{"formula": "Cd3ZnTe2Se2", "sg": "Pm", "xc": "mBJ", "conduction-band effective mass [mₑ]": 0.18}
{"formula": "MnFeW2Si4", "sg": "Pmm2", "case": "m/n superlattice, m = 1, n = 1", "xc": "PW91", "calculated Eg [eV]": 0.0}
{"formula": "ordered CsSn0.5Ge0.5Br3", "sg": "P4/mmm", "case": "m/n superlattice, m = 1, n = 1", "xc": "PBEsol", "heat of formation [eV/atom]": -1.3}
{"formula": "TiSnS4", "sg": "P3m1", "xc": "PBE+D3(BJ)", "heat of formation [eV/atom]": -0.9}
{"formula": "ordered Al0.25In0.25Ga0.5Sb", "sg": "P222", "case": "m/n superlattice, m = 1, n = 1", "xc": "AM05", "remark": "doubtful: it includes the strain energy of another functional's geometry", "heat of formation [eV/atom]": 0.0}
{"formula": "α-ZrSi", "sg": "Pnma", "xc": "r2SCAN", "remark": "doubtful: the average over energy may be far from the value at the Fermi level itself, and can even change the other way", "density of states within about 0.4 eV of the Fermi energy [states/eV per atom]": 0.278}
{"formula": "IrO2", "case": "two-dimensional (2D) nanosheet, 180°-twisted bilayer, O-on-O stacking", "xc": "rev-vdW-DF2", "calculated Eg [eV]": 0.0}
{"formula": "MoSeTe", "case": "two-dimensional (2D) nanosheet", "xc": "r2SCAN", "remark": "doubtful", "ionization energy [eV]": 5.7}